DFT results

formula  space group  functional  result
Se2Ta  Pm  r2SCAN+rVV10  single-crystal elastic constant C44 12.1 GPa; single-crystal elastic constant C55 12.0 GPa; single-crystal elastic constant C66 60.1 GPa; single-crystal elastic constant C15 -3.0 GPa; single-crystal elastic constant C25 2.8 GPa; single-crystal elastic constant C35 0.2 GPa
AuMg8Rh2  C2/m  r2SCAN meta-GGA  single-crystal elastic constant C46 3.7 GPa
As2O9Sr2V  Cc  r2SCAN+U  single-crystal elastic constant C46 -3.6 GPa
Ba3Fe2O9Pt  P63mc  r2SCAN+U  single-crystal elastic constant C11 222 GPa; single-crystal elastic constant C12 84.5 GPa; single-crystal elastic constant C13 71.7 GPa; single-crystal elastic constant C33 246 GPa; single-crystal elastic constant C44 48.7 GPa
PSbTiZr  P-3m1  r2SCAN meta-GGA  single-crystal elastic constant C11 183 GPa; single-crystal elastic constant C12 76.2 GPa; single-crystal elastic constant C13 90.4 GPa; single-crystal elastic constant C33 203 GPa; single-crystal elastic constant C44 112 GPa; single-crystal elastic constant C14 -6.9 GPa
BaPdSn2  R-3m  r2SCAN meta-GGA  single-crystal elastic constant C11 109 GPa; single-crystal elastic constant C12 42.4 GPa; single-crystal elastic constant C13 34.6 GPa; single-crystal elastic constant C33 67.4 GPa; single-crystal elastic constant C44 32.9 GPa; single-crystal elastic constant C14 18.8 GPa
InLa3Se6  Cmc21  r2SCAN+rVV10  single-crystal elastic constant C44 18.3 GPa; single-crystal elastic constant C55 17.7 GPa; single-crystal elastic constant C66 17.8 GPa
Mg3Sb2  R-3c  r2SCAN+rVV10  single-crystal elastic constant C11 92.7 GPa; single-crystal elastic constant C12 39.1 GPa; single-crystal elastic constant C13 16.3 GPa; single-crystal elastic constant C33 52.7 GPa; single-crystal elastic constant C44 16.5 GPa; single-crystal elastic constant C14 3.4 GPa